DFT results

KNi4O8 (No. 166) / r2SCAN+U (remark: the magnetic order is undecided) / maximum on-site magnetic moment 0.91 μ_B / volume magnetization μ0M 0.07 T
Mg9Zn2As4Te5 (R-3m) / HSE06 / calculated minimum vertical gap between the valence and conduction bands 1.91 eV
Zn2GaVN4 (No. 61) / r2SCAN / formation energy -0.57 eV per atom
Ba6AsH6I3 (R-3m), (0001) surface / r2SCAN (remark: may be polar) / specific surface energy 0.84 J/m²
(111)-oriented MgZrRh2 surface (No. 225) / PBEsol / specific surface energy 2.20 J/m²
K8HO3 (R-3m) / r2SCAN+rVV10 / interlayer slip barrier per unit area 0.05 meV Å⁻² / sliding energy barrier (higher value if there are two interlayer gaps) 0.05 meV Å⁻²
(001)-oriented CuIrTe4 surface (No. 14) / r2SCAN+rVV10 / specific surface energy 0.70 J/m²
Zr7C6 (No. 166), isolated Cu solute atom / r2SCAN / Cu impurity relaxation volume Ω_rel 6.2 Å^3
Ba9Sc2Hf6O23F2 (No. 119) / HSE06 / calculated energy gap 5.04 eV
KCoO2 (No. 194) / r2SCAN / rigidity modulus 90 GPa / modulus of elasticity in tension 225 GPa
CsTiO2 (I-42d) / r2SCAN+U / formation energy -2.52 eV per atom
Mn2GaB2 (Cmmm) / r2SCAN / rigidity modulus 106 GPa / modulus of elasticity in tension 253 GPa